With r2SCAN, we obtain for the C-F pair (interstitial C and F off-centre on a vacant Rh site) in Rh (Fm-3m) (108-site cell, pair separation 2.52 Å, no common host neighbours, C with 5 and F with 4 Rh neighbours) a distance of the fluorine atom from its nominal lattice position of 0.62 Å.